DFT results

crystal  symmetry  functional  result
K3U2PuS6  C2/m  r²SCAN+rVV10  modulus of the U atomic spin moment with SO coupling 2.35 μB; modulus of the Pu atomic spin moment with SO coupling 4.72 μB; net spin moment μ_S from a spin-orbit calculation 10.63 μB per formula unit
BaCa6O(AsO4)4  R-3m  HSE  theoretical energy band gap 4.5 eV
LiSrCeS3  Pnma  r²SCAN  electron effective mass m_e* along the a direction 3.3 m₀; electron m* (∥ c) 3.4 m₀; electron m* (∥ b) 3.6 m₀
Cu3CrSe4  I-42m  r²SCAN  magnetization M 0.1 Bohr magnetons per atom
Ti5CuSn3  P6_3/mcm  r²SCAN  N(E_F) 0.64 per eV per atom
C4H12N2NiO6S2  P2_1/c  r²SCAN+rVV10  magnetization 0.10 T
Pt4Cu3Ga  I4/mmm  r²SCAN  volume per atom 14 Å³/atom
Ca3Ag4Ga4  Immm  r²SCAN  mean Bader basin volume V_Bader of Ca 14.4 Å^3; mean Bader basin volume V_Bader of Ag 24.8 Å^3; mean Bader basin volume V_Bader of Ga 23.4 Å^3